Computed values

Q: What does r2SCAN on r2SCAN+rVV10 geometries give for the reaction Si-O + CH3OH → Si-OCH3 + H-O of one molecule with one Si-O bond in low-k organosilicate glass (SiCOH) with a 2:3 CH3:Si ratio (Si27C18O45H54 supercell) (breaking one 1.63 Å bond picked so that both TS and product lie low in energy, where the target Si has 4 bonds to O and the outgoing O has 2 to Si meeting at 126°) (remark: barely checked against measurements; the glass is a bond-switching model; probably about 0.2 eV too low, to judge by coupled cluster on molecules)?
A: The transition-state energy (relative to the free gas and the empty glass) is 1.03 eV and the activation barrier (from the molecule's lowest state beside the bond) is 1.27 eV.

Q: What does optB88-vdW//r2SCAN+rVV10 give for the reaction O-[C3H9Si]* + Ru(EtCp)(dmpd) → O-Ru(EtCp)* + [C3H9Si]dmpd (Ru(EtCp)(dmpd) = (2,4-dimethylpentadienyl)(ethylcyclopentadienyl)ruthenium) at a full inhibitor layer of (dimethylamino)trimethylsilane (bound by SiMe3(NMe2) + H* → SiC3H9* + C2H7N; 2.8 per nm²) on amorphous SiO2 with 4.1 OH per nm² (1.45 nm² cell) (remark: not checked against measurements; from a constrained structure, not a true saddle; one patch of a glass that a learned potential made; the slab has a lower form)?
A: The transition-state energy (relative to the separated reactants) is 3.17 eV and the activation barrier (from the adsorbed state) is 3.95 eV.

Q: What does r2SCAN+rVV10 give for the reaction [C2H3O2]* + MoCl5 → Cl* + [C2H3O2]MoCl4* at a full inhibitor layer of acetic acid (bound by AcOH → C2H3O2* + ½ H2; 6.8 per nm²) on Co(0001) (clean surface) (simulation cell cross-section 1.47 nm²) (remark: not checked against measurements; an unconfirmed saddle)?
A: The transition-state energy (relative to the separated reactants) is 0.02 eV.

Task: estimate the optB88-vdW//r2SCAN+rVV10 result for the reaction HfCp(NMe2)3 → C11H22HfN3* + H* (by C-H scission; HfCp(NMe2)3 = (cyclopentadienyl)tris(dimethylamido)hafnium) at a full inhibitor layer of diethyl sulfide (bound by Et2S → C2H5S* + C2H5*; 2.5 per nm²), less one molecule per cell, on Ru(0001) (clean surface) (simulation cell cross-section 1.57 nm²) (remark: not checked against measurements).
Answer: transition-state energy (relative to the separated reactants) -0.86 eV, activation barrier (from the adsorbed state) 0.78 eV, shift of the transition-state energy by the inhibitor (inhibited less uninhibited surface, each at its best site) 1.31 eV and reaction energy (from the separated reactants to the adsorbed products) -1.57 eV

Task: estimate the r2SCAN+rVV10 result for the reaction [C5H7O2]* + Mo(NtBu)2(NMe2)2 → NMe2* + [C5H7O2]Mo(NtBu)2(NMe2)* (Mo(NtBu)2(NMe2)2 = bis(tert-butylimido)bis(dimethylamido)molybdenum) at a full inhibitor layer of acetylacetone (enol) (bound by Hacac → C5H7O2* + ½ H2; 3.4 per nm²), less one molecule per cell, on clean TiN(100) (simulation cell cross-section 1.78 nm²) (remark: not checked against measurements; an unconfirmed saddle).
Answer: transition-state energy (relative to the separated reactants) 2.06 eV and activation barrier (from the adsorbed state) 2.90 eV

Task: estimate the HSE06-D3(BJ)//r2SCAN+rVV10 result for the reaction O-H* + HfCp2Me2 → O-Hf(C5H5)2Me* + CH4 (HfCp2Me2 = bis(cyclopentadienyl)dimethylhafnium) at a full inhibitor layer of acetic acid (bound by AcOH + OH* → C2H3O2* + H2O; 6.7 per nm²), less one molecule per cell, on amorphous HfO2 surface bearing 6.7 OH groups per nm² (simulation cell cross-section 1.19 nm²) (remark: not checked against measurements; a surface atom is drawn up, over an unknown barrier; an unconfirmed saddle; one patch of a glass that a learned potential made).
Answer: transition-state energy (relative to the separated reactants) 0.76 eV, activation barrier (from the adsorbed state) 1.53 eV and shift of the transition-state energy by the inhibitor (inhibited less uninhibited surface, each at its best site) 1.23 eV

Task: estimate the rev-vdW-DF2//r2SCAN+rVV10 result for the reaction O-H* + Mo(NMe2)4 → O-Mo(NMe2)3* + HNMe2 (Mo(NMe2)4 = tetrakis(dimethylamido)molybdenum) at a full inhibitor layer of (dimethylamino)trimethylsilane (bound by SiMe3(NMe2) + H* → SiC3H9* + C2H7N; 2.7 per nm²), less one molecule per cell, on amorphous Al2O3 with 7.2 OH per nm² (1.11 nm² cell) (remark: not checked against measurements; its electronic state is in doubt; one patch of a glass that a learned potential made; the slab has a lower form).
Answer: transition-state energy (relative to the separated reactants) 0.51 eV, activation barrier (from the adsorbed state) 1.28 eV and shift of the transition-state energy by the inhibitor (inhibited less uninhibited surface, each at its best site) 1.40 eV

Task: estimate the rev-vdW-DF2//r2SCAN+rVV10 result for the reaction HfCl4 → HfCl3* + Cl* at a full inhibitor layer of 3-hexyne (bound by hexyne → C6H9* + H*; 2.6 per nm²), less one molecule per cell, on bare TiSi2 (C54) (001) (simulation cell cross-section 1.57 nm²) (remark: not checked against measurements; from a constrained structure, not a true saddle; the slab has a lower form).
Answer: transition-state energy (relative to the separated reactants) -2.17 eV, activation barrier (from the adsorbed state) 0.90 eV and shift of the transition-state energy by the inhibitor (inhibited less uninhibited surface, each at its best site) 1.05 eV

Task: estimate the HSE06-D3(BJ)//r2SCAN+rVV10 result for the reaction HfI4 → HfI3* + I* on amorphous Si3N4 surface with 4.3 NH2 nm⁻² and 4.3 NH nm⁻² (simulation cell cross-section 1.16 nm²) (remark: r2SCAN+rVV10 missed its lab check on barriers; its edge-sharing tetrahedra may be unusually reactive; one patch of a glass that a learned potential made; the saddle may be that of another motion; the slab has a lower form).
Answer: transition-state energy (relative to the separated reactants) -0.97 eV

Task: estimate the r2SCAN+rVV10 result for the reaction B-N + NH3 → B-NH2 + H-N of one molecule with one B-N bond in amorphous sp²-BN (for cleavage of one 1.51 Å bond chosen for its low transition- and final-state energies, with attack on B bound to 3 N and the leaving N bridging 3 B at 105° and 135° to the cleaved bond) (remark: barely checked against measurements; the glass is a bond-switching model; probably about 0.2 eV too low, to judge by coupled cluster on molecules; the highest of 2 saddles).
Answer: transition-state energy (relative to the free gas and the empty glass) -0.64 eV

Task: estimate the r2SCAN+rVV10 result for the reaction Si-N + H2 → Si-H + H-N of one molecule with one Si-N bond in glassy Si2N2O (minimum encountered when sampling such bonds) (remark: barely checked against measurements; a learned potential made the glass; probably about 0.2 eV too low, to judge by coupled cluster on molecules).
Answer: transition-state energy (relative to the free gas and the empty glass) 1.08 eV

Task: estimate the ωB97M-V//r2SCAN+rVV10 result for the reaction N-H* + MoF6 → N-MoF5* + HF on AlN(0001) with 75% of the surface Al atoms bearing NH2 and 25% bearing NH3 (simulation cell cross-section 1.00 nm²) (remark: r2SCAN+rVV10 missed its lab check on barriers; a lower path may exist; a proton moves first, over the path's highest saddle; other bonds change too; the polar slab has an unscreened field).
Answer: transition-state energy (relative to the separated reactants, after a proton's move) -0.99 eV